compound & space group & case & functional & result \\
\hline
Ru2Co3Cu5 & P-6m2 & - & r2SCAN meta-GGA & density of states within about 0.4 eV of the Fermi level 0.678 states/eV per atom; spin polarisation near the Fermi level -9.39 %; largest spin moment on one atom 1.825 μB \\
NiRhMg$_{4}$ & P4/mmm, #123 & neutral point defect V$_{\mathrm{Ni}}$, 24-atom host supercell & r2SCAN meta-GGA & density of states within about 0.4 eV of the Fermi level 0.400 states/eV per atom \\